Simulation summary

Crystal  Symmetry  System  Functional  Energy above the competing phase assemblage in the local-density approximation [meV atom⁻¹]
InLi$_{4}$  R-3m  compare: mixture  LDA against the same mixture  4
WYO$_{4}$Br  P-1  compare: mixture  LDA against the same mixture  12
WTa$_{5}$Te$_{2}$  P4mm  compare: mixture  LDA against the same mixture  40
TaNi$_{2}$Lu$_{3}$O$_{9}$  P2$_{1}$2$_{1}$2$_{1}$  compare: mixture  LDA against the same mixture relaxed again  28
hexagonal palladium monotelluride  -  compare: mixture  LDA against the same mixture  4
Os$_{3}$TaSiB  P-62m  compare: mixture  LDA against the same mixture  46
CaNaC$_{9}$  P-3m1  compare: mixture  LDA against the same mixture  -33
BeMg$_{3}$Se$_{4}$  I-42m  compare: mixture  LDA against the same mixture  34
KNi2S3  R-3m  compare: mixture  LDA against the same mixture  11
NiMnAl2O6  R3  compare: mixture  LDA against the same mixture  53